Calculated properties

formula & space group & system & theory & remark & result \\
\hline
chlorinated monoclinic HfO2(-111), with 9.2 Cl per nm² & - & ligand transfer Cl* + Hacac → acac* + HCl, which hands acac to a top Hf atom (originally bonded to 4 O and 3 Cl), 1.31 nm² cell & r2SCAN+rVV10 & not checked against measurements; a far lower form of the product probably exists; includes the strain of a crowded layer & reaction energy (from the separated reactants to the separated products) 0.29 eV; reaction energy (from the separated reactants to the adsorbed products, before desorption) -0.08 eV; desorption energy of the gaseous product 0.37 eV \\
clean Si(100) with a buckled-dimer p(2×2) reconstruction & - & reaction SiH3(NiPr2) → SiH3* + NiPr2* (dissociative adsorption), calculated in a cell of 1.18 square nanometers & r2SCAN+rVV10 & - & zero-point correction to the activation barrier (from the adsorbed state) -0.01 eV; zero-point correction to the transition-state energy (relative to the separated reactants) 0.00 eV; zero-point correction to the adsorption energy before reaction 0.01 eV \\
amorphous ternary oxide containing indium and gallium in a mole ratio of 1 to 2 & - & O atom (bonded to 1 In and 2 Ga; 2.97 Å from the defect) at an O vacancy (charge 0; the missing O was bonded to 2 In and 1 Ga; nearest metals In at 1.6 Å, Ga at 1.8 Å, In at 2.7 Å, Ga at 3.0 Å and Ga at 3.3 Å) & HSE06 on r2SCAN geometries & such values missed their lab check; a learned potential made the glass & quadrupole coupling C_Q of ¹⁷O 6.02 MHz \\
ordered Ga0.875Al0.125As & F-43m & substitutional rhodium impurity at the gallium site, chemically ordered alloy, 4a site, 4 As neighbors, mean bond length 2.46 Å, elemental reservoirs & rev-vdW-DF2 with HSE06 band edges & not checked against measurements & formation energy with Fermi level in mid gap 1.74 eV; most stable charge with Fermi level in mid gap 0.00 e \\
zinc-blende cadmium telluride & - & complex of a substitutional phosphorus impurity at the tellurium site and a tellurium vacancy defect, charge +1, atom: P with 4 Cd at 2.46 to 2.54 Å, part of the defect & PBEsol ΔSCF on r2SCAN geometries & such values missed their lab check, which had only other elements & core-level P 2p binding-energy shift (relative to P on Te's site at charge -1) 0.55 eV \\
a-SiC:H with 42 at.% H (modeled as Si40C44H60) & - & reaction Si-H + H2S → Si-SH + H2 of one molecule with one Si-H bond, for one typical Si–H bond of length 1.51 Å, with Si bound to 1 H and 3 C and the departing H bound to 1 Si & rev-vdW-DF2 on r2SCAN+rVV10 geometries & not checked against measurements; the glass is a bond-switching model & energy of the molecule beside the bond before it reacts (relative to the free gas and the empty glass) 0.16 eV \\
SiO2 on Si0.5Ge0.5(001) strained to Si & - & Si dangling bond (backed by two Si and one Ge, a centre of the Pb family) with N in place of the Si near the interface, 0.9 Å into the Si0.5Ge0.5 from interface 1 & HSE06 & one site in one model; one charge is only metastable; this method missed its lab check & transition level above valence band of Si0.5Ge0.5 (0/-1) 1.36 eV; transition level above valence band of Si0.5Ge0.5 (0/-2) 1.23 eV; transition level above valence band of Si0.5Ge0.5 (-1/-2) 1.10 eV \\
W/o-ZrO2/W stack in short circuit ((001)-oriented Pca2_1 film, (110)-oriented metal) & - & 8 cation planes thick, bcc W strained to fit the film, abrupt single-domain model, polarization counted from cubic fluorite, with 1/2 H added for each outermost cation at its top interface, polarized away from the top interface & RPBE on r2SCAN+rVV10 geometries & the same calculation in HSE06 missed its lab check & electron barrier (interface that the polarization points away from) 1.35 eV; electron barrier (interface that the polarization points toward) 1.70 eV; hole barrier (interface that the polarization points away from) 2.60 eV; hole barrier (interface that the polarization points toward) 2.25 eV \\
cubic yttria & - & complex of a substitutional germanium impurity at the yttrium site and an oxygen vacancy defect, charge -2, spin 1/2, on the Y site with 6 O at a mean 2.28 Å, about C1 symmetry, nucleus: O with 3 Y at 2.11 to 2.19 Å, 3.3 Å from the atom with the most spin & PBEsol on HSE06 geometries & - & isotropic ¹⁷O hyperfine coupling a -9.13 MHz; axial ¹⁷O hyperfine coupling b (A∥ = a + 2b) -2.79 MHz; quadrupole coupling eQVzz/h of ¹⁷O 1.17 MHz; net spin on the atom (in its Voronoi cell) 0.027 electrons \\
H loss from adsorbed HCOOH to give HCOO* and H* on Ru(0001) after preadsorption of 1.3 C5H5 per nm² & - & 1.59 nm² of surface per periodic cell & harmonic transition-state theory on r2SCAN+rVV10//rev-vdW-DF2 & the same calculation in rev-vdW-DF2 missed its lab check on clean surfaces' barriers & log10 of the forward rate constant in s⁻¹ (200 °C) 12.6; log10 of the forward rate constant in s⁻¹ (300 °C) 12.7; log10 of the forward rate constant in s⁻¹ (400 °C) 12.8; log10 of the backward rate constant in s⁻¹ (300 °C, per site at unit coverages) 0.4 \\
alpha-As2Te3 & C2/m & Cd on As's site, on the 4i site with 6 Te neighbours at a mean 2.87 Å & HSE06 & spin-orbit coupling matters here, and is left out; a charge may not be stable; this method missed its lab check & transition level above valence band (+1/-1) 0.04 eV; transition level below conduction band (+1/-1) 0.69 eV \\
Ga_Hf point defect close to the interface of amorphous HfO2 on amorphous InGaZnO4 & - & 2.0 Å into the amorphous HfO2 from interface 2, at a site bonded to 6 O, Fermi level at the VBM of amorphous InGaZnO4, against α-Ga and hcp Hf & HSE06 & one site in one model; a hybrid's energy for a metal is a doubtful reference; not checked against measurements & formation energy (charge 0) 7.35 eV; formation energy (charge -1) 8.35 eV \\
gas-phase abstraction Ir(EtCp)(CO)2 + O → Ir(cyclo[C(CH2CH2)CHCHCHCH])(CO)2 + OH & - & - & transition-state theory with Eckart tunneling on r2SCAN-D4//ωB97X-D3(BJ) & not checked against measurements & log10 of the rate constant in cm³ molecule⁻¹ s⁻¹ (100 °C, high-pressure limit) -9.2; log10 of the rate constant in cm³ molecule⁻¹ s⁻¹ (200 °C, high-pressure limit) -9.2; log10 of the rate constant in cm³ molecule⁻¹ s⁻¹ (300 °C, high-pressure limit) -9.2; log10 of the rate constant in cm³ molecule⁻¹ s⁻¹ (400 °C, high-pressure limit) -9.1 \\
gas-phase ion-pair formation e⁻ + AlMe2(dmae) → AlMe(dmae)⁺ + CH3⁻ + e⁻ & - & dmae: 2-dimethylaminoethoxo & CCSD(T)//ωB97X-D3(BJ) & not checked against measurements & thermochemical threshold energy at 0 K 8.54 eV \\
TiN(111), with a full layer of NH in the places of the next N & - & Cl atom (in AlCl2; bonded to Al; accepting an H bond from N; one of 2 alike) of the adsorbed product of the step N-H* + AlCl3 → N-AlCl2* + HCl, coverage 1.08 per nm² & PBEsol ΔSCF on r2SCAN+rVV10 geometries & its lab check passed, but had no case like this; an idealized termination; the product may have lower forms & core-level Cl 2p3/2 binding energy (from the Fermi level, calibrated to one measured line) 199.16 eV \\
a bilayer of α-In2Se3-type Al2Te3 (fourfold side down) in AbBcA BaAcB stacking & - & sites lettered from the bottom, anions in capitals & LDA & not checked against measurements; rough, as the gap is nearly or fully closed & valence band maximum relative to the vacuum above -5.699 eV; conduction band minimum relative to the vacuum above -5.686 eV \\
N dangling bond (backed by two Si) with added H near the interface of Si3N4 on the polar faces of Al0.25Ga0.75N & - & interface 2, Al0.25Ga0.75N (000-1) (N face)/amorphous Si3N4, d = 3.4 Å into the Si3N4 & HISS & one site in one model; a lower structure may be missing; a form with H as a separate proton is probably lower; not checked against measurements & binding energy (positive if bound) relative to a free H atom (charge 0 before and after) 4.51 eV \\
ordered Hf0.5Zr0.5O2 & Pc & substitutional chromium impurity at the hafnium site, polar orthorhombic phase, Hf and Zr in alternate (001) planes, charge -1, spin 3/2, about C1 symmetry, nucleus: Zr with 7 O at 2.04 to 2.27 Å, 3.36 Å from the atom with the most spin & r2SCAN on HSE06 geometries & not checked against measurements & quadrupole coupling eQVzz/h of ⁹¹Zr -21.9 MHz \\
the aqueous equilibrium [Cd(C5H7O2)(H2O)4]⁺ ⇌ [Cd(C5H7O2)(OH)(H2O)3] + H⁺ & - & ligand, in any protonation state: acetylacetonate & r2SCAN-D4/SMD//B3LYP-D4 with 12 explicit outer waters & the same calculation in ωB97M-V/SMD missed its lab check; the method's mean absolute error on like measurements is 2.6 log units & pKa at 25 °C 7.6 \\
bulk ZnO (P63mc) in which hafnium occupies 6.25% of the zinc positions (impurity density 2.6×10²¹ cm⁻³) & - & periodic impurity array (q = 0), undoped r2SCAN latt. params., site sym. 3m, w/o SOC & LAK on r2SCAN geometries & not checked against measurements; another form is close in energy, and other methods may prefer it & Fermi level above the conduction band edge (undoped host with as many electrons in jellium) 2.400 eV \\
amorphous mixed oxide of indium, gallium and zinc in the atomic proportions 5:1:6 & - & O atom (bonded to 3 In and 1 Zn at 2.00 to 2.21 Å), pristine, quenched model 5 & r2SCAN with semicore states & such values missed their lab check; a learned potential made the glass & quadrupole coupling C_Q of ¹⁷O -2.51 MHz \\
the aqueous cleavage of the Si-N bond of SiF3-N(SiH3)2 (a cluster model of silicon nitride) by acid hydrolysis with H3O⁺ & - & 2 further explicit waters, etchant at 1 mol/L, associative path & PBE0-D3(BJ)/SMD//B3LYP-D4 & this method missed its lab check; in ωB97M-V/SMD it lies below a neighboring minimum, so is no barrier from that side & Gibbs energy of the third transition state relative to the separated reactants (H transfer, 25 °C) 34.9 kJ/mol \\
solid In2(C7H10F6NO2)2(Me)4 (C7H10F6NO2 has SMILES COCCNCC([O-])(C(F)(F)F)C(F)(F)F) & - & P21/c molecular crystal with 2 formula units in the primitive unit cell & r2SCAN-D4//rev-vdW-DF2 & the same calculation in rev-vdW-DF2 missed its lab check on differences between like compounds; melting and decomposition are ignored; this method overstates metal-organics' vapor pressures, on average over tenfold & log10 of the vapor pressure in Pa (100 °C) 0.5 \\
rocksalt (RS) Al0.75Sc0.25N supercell with substitutional doping of 8.33 Be per 100 cations and 8.33 O per 100 anions & - & zero pressure, one Al32Sc12Be4N44O4 SQS & r2SCAN+rVV10 & - & mean Bader charge of Al 2.53 e; mean Bader charge of Sc 1.91 e; mean Bader charge of Be 1.73 e; mean Bader charge of N -2.37 e; mean Bader charge of O -1.62 e \\
amorphous form of ZrF4 & - & reaction Zr* + 4 F* + 4 Sn(acac)2(g) → Zr vacancy + Zr(acac)4(g) + 4 SnF(acac)(g) at a top Zr atom (originally bonded to 6 F), simulation cell with a 1.39 nm² cross-section parallel to the surface & r2SCAN+rVV10 & this method missed its lab check on which materials etch; one site of one small amorphous model & overall reaction energy per atom removed 2.13 eV \\
bare Co(0001) slab & - & C atom (bonded to 3 H and C) of intact adsorbed EtCOOH, coverage 1.19 × 10¹⁴ cm⁻² & PBEsol ΔSCF on r2SCAN+rVV10 geometries & not checked against measurements; the hole is probably overscreened in this small cell & core-level C 1s binding-energy shift (relative to C bonded to 3 H and C in gaseous EtCOOH, after adding the adsorbate-free surface's work function) -0.59 eV \\
monoclinic zirconium dioxide & P2_1/c & substitutional tin impurity at the zirconium site, net spin moment: 1 μB for charge +1, 0 μB for charge 0 & DD-r2SCAN & from an extrapolated curve; such values missed their lab check & relaxation energy (charge +1, from the geometry of charge 0) 1.17 eV; Huang Rhys factor (charge +1, from the geometry of charge 0) 31 \\
amorphous ternary oxide containing indium and zinc in a mole ratio of 1 to 2 & - & Zn atom (bonded to 5 O at 1.98 to 2.19 Å), pristine, quenched model 3 & LAK on r2SCAN geometries & such values missed their lab check; a learned potential made the glass & quadrupole coupling C_Q of ⁶⁷Zn -7.1 MHz \\
a-InGaZnO4 surface at a coverage of 6.9 OH/nm² & - & band of the Ga-O stretch of O bonded to two Ga and In (mixed with the In-O stretch of O bonded to two Ga and In; one mode per cell) at the reacting site after the step O-GaMe2* + H2O → O-GaMe(OH)* + CH4 (earlier: GaMe3 binds at O-H and loses Me as CH4), cell covering 1.2 square nanometres & rev-vdW-DF2 & such values missed their lab check in r2SCAN+rVV10; one small patch, and a learned potential made the glass; the product may have lower forms & harmonic wavenumber 628 cm-1 \\
first intermediate on the OH⁻ route, with N(CH3)4⁺, for aqueous cleavage of the Si–Ge bond of SiH(GeH3)2–GeH3 (cluster model of SiGe) & - & 3 further explicit waters, etchant at 1 mol/L, its parts already together, associative path; at this point: adduct & ωB97M-V/SMD//B3LYP-D4 & - & Si-Ge Wiberg bond order (bond to the leaving group) 0.96; intrinsic atomic orbital charge on the central Si 0.60 e; intrinsic atomic orbital charge on the leaving Ge 0.18 e; Si-O Wiberg bond order (new bond) 0.53 \\
amorphous mixed oxide of indium, gallium and zinc in the atomic proportions 1:4:1 & - & O atom (bonded to 2 In and 1 Ga; to 2 In and 2 Ga without the defect; 2.84 Å from the defect) at interstitial H (charge -1; as H on metal; nearest metals Ga at 1.8 Å, In at 1.9 Å, Ga at 2.2 Å, Ga at 3.2 Å and Ga at 3.3 Å) & LAK on r2SCAN geometries & such values missed their lab check; a learned potential made the glass; usually not the lowest form at this charge; includes a lasting rearrangement of the glass & quadrupole coupling C_Q of ¹⁷O 4.25 MHz \\
CF adsorbed on α-cristobalite SiO2(101) with 2.4 OSiMe3 and 2.4 OH per nm² & - & coverage 0.61 per nm², reacted: C2H3F (with CH3 from the surface, on Si) & RPBE-D3//r2SCAN+rVV10 & not checked against measurements; one of several forms of this termination; other products may be lower & reactive adsorption energy from the gas (negative if exothermic) -3.02 eV \\